Computed values

HSE06 on r²SCAN geometries gives the extrinsic stacking fault (ESF) on (111) in GaSb [F$\bar{4}$3m, #216] (with a periodicity of 57 Å) (remark: a shift away from the gap comes only from the repetition) a calculated decrease in band gap of 0.000 eV, a ΔE$_{VBM}$ (E$_{VBM}$ minus that of the perfect crystal) of 0.012 eV and a CBM shift relative to the perfect crystal of 0.012 eV. r2SCAN predicts that the coherent twin boundary through the anions on (111) in MgO [Fm-3m] (repeated every 29 Å) (remark: not checked against measurements) has a calculated decrease in band gap of 0.364 eV, a ΔE$_{VBM}$ (E$_{VBM}$ minus that of the perfect crystal) of 0.362 eV and a CBM shift relative to the perfect crystal of -0.002 eV. TASK on r²SCAN geometries gives the stacking fault (3,2) on (0001) in SiC [P63mc] (4H polytype, Zhdanov numbers counted towards the Si face, repeated every 53 Å) (remark: not checked against measurements) a calculated decrease in band gap of 0.211 eV, a ΔE$_{VBM}$ (E$_{VBM}$ minus that of the perfect crystal) of 0.006 eV and a CBM shift relative to the perfect crystal of -0.205 eV. r2SCAN predicts that the extrinsic stacking fault on (111) in Si [Fd-3m] (repeated every 50 Å) (remark: not checked against measurements; a shift away from the gap comes only from the repetition) has a calculated decrease in band gap of 0.021 eV, a ΔE$_{VBM}$ (E$_{VBM}$ minus that of the perfect crystal) of 0.050 eV and a CBM shift relative to the perfect crystal of 0.029 eV. HSE06 on r²SCAN geometries predicts that the three-layer twin on (111) in BeSe [F$\bar{4}$3m, #216] (both interfaces combined, period 54 Å) (remark: not checked against measurements; a shift away from the gap comes only from the repetition) has a calculated decrease in band gap of -0.028 eV, a ΔE$_{VBM}$ (E$_{VBM}$ minus that of the perfect crystal) of 0.014 eV and a CBM shift relative to the perfect crystal of 0.043 eV. TASK on r²SCAN geometries gives the IDB*-type inversion domain boundary on the (10$\bar{1}$0) plane of InAs [P6$_3$mc, #186] (with a periodicity of 30 Å) (remark: not checked against measurements; a shift away from the gap comes only from the repetition) a calculated decrease in band gap of -0.029 eV, a ΔE$_{VBM}$ (E$_{VBM}$ minus that of the perfect crystal) of -0.004 eV and a CBM shift relative to the perfect crystal of 0.025 eV. HSE06 on r²SCAN geometries gives the growth-type intrinsic stacking fault (I1) on (0001) in InP [P6$_3$mc, #186] (with a periodicity of 51 Å) (remark: a shift away from the gap comes only from the repetition) a calculated decrease in band gap of 0.005 eV, a ΔE$_{VBM}$ (E$_{VBM}$ minus that of the perfect crystal) of -0.002 eV and a CBM shift relative to the perfect crystal of -0.008 eV. TASK on r²SCAN geometries predicts that the intrinsic I$_2$ fault on the (0001) plane in GaP [P6$_3$mc, #186] (with a periodicity of 51 Å) (remark: not checked against measurements; a shift away from the gap comes only from the repetition) has a calculated decrease in band gap of 0.013 eV, a ΔE$_{VBM}$ (E$_{VBM}$ minus that of the perfect crystal) of -0.007 eV and a CBM shift relative to the perfect crystal of -0.020 eV. HSE06 on r²SCAN geometries gives the APB on (110) in CdTe [F$\bar{4}$3m, #216] (laterally translated relative to the ideal structure, repeat distance of 30 Å) (remark: not checked against measurements) a calculated decrease in band gap of 0.677 eV, a ΔE$_{VBM}$ (E$_{VBM}$ minus that of the perfect crystal) of 0.525 eV, a CBM shift relative to the perfect crystal of -0.152 eV and a calculated E$_g$ without the fault of 1.512 eV. HSE06 on r²SCAN geometries gives the T2 (I3) stacking fault on (0001) in CdS [P6$_3$mc, #186] (with a periodicity of 54 Å) a calculated decrease in band gap of 0.021 eV, a ΔE$_{VBM}$ (E$_{VBM}$ minus that of the perfect crystal) of 0.007 eV, a CBM shift relative to the perfect crystal of -0.014 eV and a calculated E$_g$ without the fault of 2.194 eV. TASK on r²SCAN geometries predicts that the I1 stacking fault on (0001) in AlN [P63mc] (repeated every 47 Å) (remark: not checked against measurements) has a calculated decrease in band gap of 0.066 eV, a ΔE$_{VBM}$ (E$_{VBM}$ minus that of the perfect crystal) of 0.016 eV and a CBM shift relative to the perfect crystal of -0.050 eV. HSE06 on r²SCAN geometries gives the intrinsic SF on (111) in AlSb [F$\bar{4}$3m, #216] (with a periodicity of 50 Å) a calculated decrease in band gap of 0.030 eV, a ΔE$_{VBM}$ (E$_{VBM}$ minus that of the perfect crystal) of 0.025 eV, a CBM shift relative to the perfect crystal of -0.005 eV and a calculated E$_g$ without the fault of 1.767 eV.